First-principles data

[r²SCAN-D4//ωB97X-D3(BJ)] the product complex of the gas-phase ligand exchange RuCl4 + AlI3 → RuCl3I + AlClI2, singlet (remark: not checked against measurements; a ground state's spin is unsure; spin-contaminated): relative enthalpy at 298 K (vs. separated reactants) = -131.3 kJ/mol
[r²SCAN-D4//ωB97X-D3(BJ)] product complex for the gas-phase ligand-exchange reaction In(C2H5)F2 + Zn(C2H5)2 → In(C2H5)2F + Zn(C2H5)F, spin-zero state (remark: not checked against measurements): relative enthalpy at 298 K (vs. separated reactants) = -201.9 kJ/mol
[PBE0-D3(BJ)//ωB97X-D3(BJ)] intermediate in the gas-phase ligand-exchange reaction TiF4 + Ga(CH3)3 → Ti(CH3)F3 + Ga(CH3)2F, total spin 0, having both the existing and the new bonds (remark: not checked against measurements): relative enthalpy at 298 K (vs. separated reactants) = 2.5 kJ/mol
[ωB97M-V//ωB97X-D3(BJ)] pre-reactive complex for gas-phase ligand exchange between AlH2(C2H5) and BH3 to form AlH3 and BH2CH2CH3, spin-zero state (remark: not checked against measurements): relative enthalpy at 298 K (vs. separated reactants) = -169.6 kJ/mol